2-MnP4 [P-1], at 300 K | DFT (r2SCAN) | κ_L 58 W/(m·K) | lattice contribution to thermal conductivity in the isotopically pure limit 58 W/(m·K) | lattice thermal conductivity at a grain size of 100 nm 29 W/(m·K) | phonon thermal diffusivity D_ph 26 mm²/s | heat capacity at constant volume (C_v) 2.27 MJ/(m³ K) | heat-capacity-weighted relative anharmonic linewidth (% of phonon frequency) 0.17
Ni5Al3 [Cmmm], at 600 K | DFT (r2SCAN) (remark: metallic, and in good metals electrons carry most of the heat; by r2SCAN, their part is 59 W/(m K) at 300 K; the lattice part leaves out scattering by electrons, so may be too high) | a-axis phonon thermal conductivity κ_ph 6.2 W/(m·K) | lattice thermal conductivity along the b axis 6.3 W/(m·K) | c-axis lattice thermal conductivity 5.3 W/(m·K)